Q: What does DD-RSH-CAM give for interstitial titanium (Tiᵢ) in stibnite antimony sulfide (Pnma, #62) (remark: the guest may have taken a host atom's site; this charge state isn't settled)?
A: The distance from the Ti atom to its nearest neighbour, S (charge 0) is 2.37 Å.